Simulation summary

PBEsol gives SrPdSn in No. 189 a formation energy of -0.7 eV/atom.